DFT results

MeSO3H adsorbed on amorphous HfO2 with 6.7 OH per nm², molecular adsorption, coverage 0.84 nm⁻² / r²SCAN+rVV10 (remark: one small patch, and a learned potential made the glass; at best metastable, as a reacted form is lower in r2SCAN+rVV10) / shortest H_ads–Hf_surf bond distance 2.69 Å / shortest hydrogen bond (O-H···O), adsorbate H to acceptor 1.51 Å / largest change in O–H bond distance upon adsorption 0.078 Å / largest change in S–O bond distance upon adsorption -0.047 Å
H_ad on the Si-terminated surface of (210)-oriented HfSi (cell edges b < c < a) / rev-vdW-DF2 / smallest bond length between H of the adsorbate and Hf of the surface 1.99 Å